DFT results

Task: estimate the HSE12 result for the Al2BAs3 (010) surface (Imm2, orthorhombic) (film thickness 17.1 Å).
Answer: E_vac − E_VBM 5.20 eV

Task: estimate the DFT-PBEsol result for the K2PdF3Br (010) surface (Amm2, orthorhombic) (film thickness 19.8 Å).
Answer: E_vac − E_VBM 4.75 eV

Task: estimate the DFT-PBEsol result for the (110) surface of MgTl2Cl4 (C2/m) (10.8 Å film).
Answer: E_vac − E_VBM 6.19 eV

Q: What does SCAN+rVV10 give for the (110) surface of CdSnSb2 (I-42d) (13.8 Å film)?
A: The E_vac − E_VBM is 4.69 eV.

Task: estimate the DFT-PBEsol result for a slab cut parallel to the (110) plane of La3CuO6 (film thickness ~10 Å, plane indexed on the ordered lattice, Se replacing the outermost O atoms).
Answer: E_vac − E_VBM 5.55 eV

Q: What does rMS-RPBEl give for a nanosheet of CaMgSbI (R-3m, rhombohedral) (1L nanosheet)?
A: The E_vac − E_VBM is 5.15 eV.

Task: estimate the DFT-r2SCAN result for the V3PO7 (11-20) surface (R3m, rhombohedral) (film thickness 12.0 Å).
Answer: E_vac − E_VBM 4.51 eV

Task: estimate the DFT-PBEsol result for the CdInPS (11-20) surface (R3m, rhombohedral) (film thickness 6.2 Å).
Answer: E_vac − E_VBM 5.55 eV

Task: estimate the DFT-PBEsol result for the PbSnSTe (110) surface (P2_1/m, monoclinic) (film thickness 11.0 Å).
Answer: E_vac − E_VBM 4.36 eV

Q: What does rev-vdW-DF2 give for the Cd2HgS2Se (010) surface (Imm2, orthorhombic) (film thickness 6.3 Å)?
A: The E_vac − E_VBM is 5.64 eV.

Q: What does DFT (LDA) give for the (11-20) surface of NaBC (P63/mmc) (7.0 Å film)?
A: The E_vac − E_VBM is 3.31 eV.

Q: What does DFT-PBEsol give for the CaCuSb (11-20) surface (P6_3/mmc, hexagonal) (film thickness 8.8 Å)?
A: The E_vac − E_VBM is 3.98 eV.

Task: estimate the DFT (LDA) result for a neutral tin antisite on the titanium site (Sn(Ti)) (next to 4 S and 2 Se) in a sheet of TiSnS3Se (36-atom supercell) (remark: doubtful).
Answer: E_vac − E_VBM 6.20 eV

Task: estimate the r2SCAN+SOC result for the Zn6S5Se (10-10) surface (P31m, trigonal) (film thickness 11.4 Å).
Answer: E_vac − E_VBM 6.27 eV

Q: What does DFT-HSE06 give for the (11-20) surface of Ga2AlBAs4 (R3m) (3.9 Å film)?
A: The E_vac − E_VBM is 5.88 eV.

Task: estimate the r2SCAN+D3(BJ) result for a nanosheet of HfZrS4 (C2/m, monoclinic) (1L nanosheet).
Answer: E_vac − E_VBM 6.75 eV